K3H3BrCl2I3 (P1); LDA (remark: doubtful: it includes the strain energy of another functional's geometry); energy of mixing from KHClI and KHBrI in the Pm structure: 0.123 meV/atom
K3H3Br2ClI3 (P1); HSE06 (remark: doubtful: it includes the strain energy of another functional's geometry); energy of mixing from KHClI and KHBrI in the Pm structure: 0.066 meV/atom